According to LAK on r2SCAN geometries, an O atom (bonded to 2 In and 1 Ga; to 3 In and 1 Ga without the defect; 3.14 Å from the defect) at an O vacancy holding one H (charge -1; as H on metal; the missing O was bonded to 1 In, 2 Ga and 1 Zn; nearest metals Zn at 1.6 Å, In at 2.0 Å, Ga at 2.3 Å, In at 3.2 Å and Ga at 3.4 Å) in low-density amorphous InGaZnO4 (5.24 g/cm³) (remark: such values missed their lab check; a learned potential made the glass; it may ionize in a larger cell; metals trap two of the electrons, and in HSE06 such forms are almost never as stable as charge +1) has an electric quadrupole coupling constant C_Q of the O-17 nucleus of 4.21 MHz.